1. antifluorite dicalcium germanide: r2SCAN shifted to the HSE06 gap α at 589 nm (direct transitions only) 20 per μm, ideal PCE at 0.5 μm absorber thickness (direct transitions only) 30.2 %
2. Ca$_{3}$Cu$_{2}$Zn (space group P4/mmm, #123): r²SCAN plasma energy 5.87 eV, square root of the mean-square Fermi velocity 6.16 ×10⁵ m/s, ρ$_{0λ}$ product 10.1 ×10⁻¹⁶ Ω m², smallest intraband plasma frequency 5.85 eV, maximum plasma frequency 5.93 eV, resistivity scaling figure of merit ρλ for the best axis 10.1 ×10⁻¹⁶ Ω m²
3. CaTiGeO$_{5}$ (space group C2/c, #15): GW (G0W0@r2SCAN) theoretical min. direct gap 5.06 eV, quasiparticle weight at the valence band maximum 0.74, Z(CBM) 0.75, theoretical E$_{g}$^SOC 5.01 eV, theoretical minimum vertical band gap in the presence of SOC 5.06 eV
4. ZrTi$_{5}$C$_{6}$ (space group C2/m, #12): r²SCAN imaginary dielectric function ε$_{2}$ (interband only) at 0.5 eV 34, imaginary dielectric function ε$_{2}$ (interband only) at 0.75 eV 32, imaginary dielectric function ε$_{2}$ (interband only) at 1 eV 26, imaginary dielectric function ε$_{2}$ (interband only) at 1.25 eV 21, imaginary dielectric function ε$_{2}$ (interband only) at 1.5 eV 19, imaginary dielectric function ε$_{2}$ (interband only) at 2 eV 17
5. Pu(NO$_{2}$)$_{3}$ (space group R3m, #160): r²SCAN in-plane (ab) electron effective mass 12 m_0, m$_{e}$* along c 21 m_0
6. Rb$_{3}$Pb$_{2}$Br$_{3}$Cl$_{4}$ (space group Imm2, #44): r2SCAN+rVV10 EFG tensor eigenvalue V$_{zz}$ for Pb -5.08 ×10²¹ V/m², η of the EFG at Pb 0.69
7. BaLaAuS3 (space group Pnma): r²SCAN E$_{g}$ (r2SCAN, no SOC) 2.07 eV
8. ScIrAl (space group P$\bar{6}$2m, #189): r²SCAN scandium 3d density of states at the Fermi energy per eV per scandium atom 0.79, iridium 5d density of states at the Fermi energy per eV per iridium atom 0.35, aluminum 3p density of states at the Fermi energy per eV per aluminum atom 0.49
9. Hf$_{4}$InSn (space group Cmmm, #65): r²SCAN volume-normalized absorption cross section of a small nanosphere in water (400–700 nm) 12 μm²/μm³, volume-normalized absorption cross section of a small nanosphere in water (700–1350 nm) 3.8 μm²/μm³
10. Y$_{3}$Rh$_{8}$Pt (space group R$\bar{3}$m, #166): r²SCAN imaginary dielectric function ε$_{2}$ (interband only) at 0.5 eV 76, imaginary dielectric function ε$_{2}$ (interband only) at 0.75 eV 60, imaginary dielectric function ε$_{2}$ (interband only) at 1 eV 52, imaginary dielectric function ε$_{2}$ (interband only) at 1.25 eV 53, imaginary dielectric function ε$_{2}$ (interband only) at 1.5 eV 44, imaginary dielectric function ε$_{2}$ (interband only) at 2 eV 25
11. Zr4ZnAlC2 (space group P-6m2): r²SCAN ħω_p (intraband, unscreened) 3.77 eV, minimum principal-axis bare plasma energy ħω_p,min 1.75 eV, lowest plasmon excitation energy 16.40 eV, solar energy absorption of an opaque layer 48 %, luminous transmittance of a 10 nm thick film 39 %, hyperbolic bandwidth 0.00 eV
12. ZrI3 (space group P63/mcm): HSE06 theoretical E$_{g}$ 0.00 eV
13. Cs$_{3}$Nb$_{5}$O$_{14}$ (space group P31m, #157): HSE06 theoretical min. direct gap 5.36 eV, theoretical E$_{g}$^SOC 5.16 eV
14. Li$_{2}$CdSn (space group F$\bar{4}$3m, #216): r²SCAN 4d orbital population per Cd atom (occupied states) 10, DOS-weighted average of E − E$_{F}$ over occupied Cd 4d states -10.10 eV, 5s orbital population per Sn atom (occupied states) 1.6, DOS-weighted average of E − E$_{F}$ over occupied Sn 5s states -8.21 eV, 5p orbital population per Sn atom (occupied states) 4.2, DOS-weighted average of E − E$_{F}$ over occupied Sn 5p states -3.09 eV
15. TiTa$_{14}$W (space group Cmmm, #65): r²SCAN cohesive energy with SOC 7.34 eV atom⁻¹
16. V$_{4}$Zn (space group I4/mmm, #139): r²SCAN net magnetization 0.00 Bohr magnetons per atom
17. Mg$_{6}$Pt$_{5}$Ag (space group P2/m, #10): r²SCAN plasma energy 5.95 eV, square root of the mean-square Fermi velocity 9.89 ×10⁵ m/s, ρ$_{0λ}$ product 14.8 ×10⁻¹⁶ Ω m², smallest intraband plasma frequency 5.22 eV, maximum plasma frequency 6.77 eV, resistivity scaling figure of merit ρλ for the best axis 11.8 ×10⁻¹⁶ Ω m²
18. Tl2InCrCl6 (space group R-3): r2SCAN+U+rVV10 theoretical min. direct gap 1.62 eV, theoretical E$_{g}$^SOC 1.61 eV
19. ordered Sr$_{0.5}$Ca$_{0.5}$F$_{2}$ (space group R$\bar{3}$m, #166): r²SCAN K/μ 2.16, compressional wave velocity 5.87 km/s, shear wave velocity 3.14 km/s, Debye-averaged speed of sound 3.51 km/s, Debye temperature (Θ$_{D}$) 425 K, κ$_{L}$,min 1.1 W/mK; vs lab value: Sr0.5Ca0.5F2 (alloy, Fm-3m): Debye temperature = 346 K (diffraction, X-ray Debye-Waller factor)
20. Hg$_{2}$ZnSe$_{3}$ (space group Cc, #9): r2SCAN+rVV10 5d orbital population per Hg atom (occupied states) 10, DOS-weighted average of E − E$_{F}$ over occupied Hg 5d states -6.63 eV, 3d orbital population per Zn atom (occupied states) 10, DOS-weighted average of E − E$_{F}$ over occupied Zn 3d states -6.71 eV, 4p orbital population per Se atom (occupied states) 5.0, DOS-weighted average of E − E$_{F}$ over occupied Se 4p states -2.64 eV
21. FrTlS (space group Pnma, #62): r2SCAN+rVV10 6s orbital population per Tl atom (occupied states) 1.7, mean energy of the filled thallium 6s states measured from the valence band edge -4.67 eV, 6p orbital population per Tl atom (occupied states) 1.3, 3p orbital population per S atom (occupied states) 4.9, mean energy of the filled sulfur 3p states measured from the valence band edge -1.57 eV
22. HgN$_{2}$F$_{2}$ (space group C2/m, #12): r2SCAN+rVV10 shifted to the HSE06 gap real part of the refractive index at 589 nm with the electric field 44° off the a axis 1.57, refractive index n$_{b}$ at 589 nm 1.58, refractive index at 589 nm at 37° to the c axis 1.66
23. Sr$_{2}$Rh$_{3}$Sb$_{2}$ (space group C2/m, #12): r²SCAN L* 74, CIE a* -3, b* coordinate in CIELAB colour space 6, metric chroma C*$_{ab}$ 7
24. SrCu$_{6}$Sb$_{4}$ (space group P$\bar{6}$, #174): r²SCAN Cu–Cu nearest-neighbor distance 2.61 Å, shortest Cu–Sb bond length 2.67 Å, shortest Sr–Sb bond length 3.30 Å
25. Ag3NpBr8 (space group R-3m): r2SCAN+rVV10 absolute value of the spin moment μ$_{S}$ at the Np site (SOC included) 2.81 Bohr magnetons, absolute value of the spin moment μ$_{S}$ at the Br site (SOC included) 0.08 Bohr magnetons, total m$_{s}$ (with SOC) 1.90 μB per formula unit
26. MgCdSnO$_{4}$ (space group Imma, #74): r²SCAN volume per atom 12.7 Å³/atom
27. Ruddlesden-Popper Ca$_{4}$Ti$_{3}$O$_{10}$: r²SCAN K/μ 1.89, compressional wave velocity 8.53 km/s, shear wave velocity 4.75 km/s, Debye-averaged speed of sound 5.29 km/s, Debye temperature (Θ$_{D}$) 694 K, κ$_{L}$,min 1.9 W/mK
28. Ca$_{2}$Au$_{4}$ZnGa$_{3}$ (space group P$\bar{4}$m2, #115): r²SCAN volume-normalized absorption cross section of a small nanosphere in water (400–700 nm) 25 μm²/μm³, volume-normalized absorption cross section of a small nanosphere in water (700–1350 nm) 4.6 μm²/μm³
29. Ba$_{3}$PdAl$_{10}$O$_{20}$ (space group C2/m, #12): r²SCAN 2p orbital population per O atom (occupied states) 5.2, mean energy of the filled oxygen 2p states measured from the valence band edge -2.79 eV
30. LiSr$_{3}$MoO$_{6}$ (space group C2/c, #15): r2SCAN+U incompressibility 103 GPa
31. InAlSe2 (space group C2/m): r2SCAN+rVV10 volume per atom 28.4 Å³/atom
32. Sr3Cu2Al9 (space group Immm): r²SCAN (ρλ)_max (worst transport axis) 23.4 ×10⁻¹⁶ Ω m²